First-principles data

[r2SCAN] Ir3TaMg2 in Cmmm: elastic constant (C44) = 121 GPa, elastic constant (C55) = 121 GPa, elastic constant (C66) = 60.6 GPa
[r2SCAN] LaPt2ZnGa in I-4m2: states at the Fermi level = 0.53 per eV per atom
[r2SCAN] PdCr2V3 in P4/mmm: plasma frequency = 3.31 eV, rms Fermi velocity = 2.61 ×10⁵ m/s, resistivity times mean free path = 14.8 ×10⁻¹⁶ Ω m², lowest plasma frequency = 2.63 eV, highest plasma frequency = 3.60 eV, resistivity times mean free path along best axis = 12.6 ×10⁻¹⁶ Ω m²
[r2SCAN] GaCr6ScGe5 in Pm: quadrupole coupling size (Ga) = 57.9 MHz, highest NQR line (Ga) = 29.2 MHz